Calculated properties

- amorphous InGaZnO4 generated with a cooling rate of 270 K/ps, Ga atom (bonded to 4 O; 3.48 Å from the defect) at an O vacancy (charge 0; the missing O was bonded to 1 In, 1 Ga and 1 Zn; nearest metals Zn at 1.3 Å, Ga at 2.0 Å, In at 2.4 Å, Ga at 3.2 Å and Ga at 3.5 Å): HSE06 on r2SCAN geometries (remark: such values missed their lab check; a learned potential made the glass) ⁷¹Ga quadrupole coupling constant (C_Q) -23.4 MHz